Calculated properties

| compound | symmetry | method | remark | energy of mixing from CaAu2SiS4 and CaAg2SiS4 in the I222 structure [meV/atom] |
|---|---|---|---|---|
| Ag3 Au1 Ca2 S8 Si2 | P2, no. 3 | r2SCAN | doubtful: the cell and its end members may not have kept one structure | 5.152 |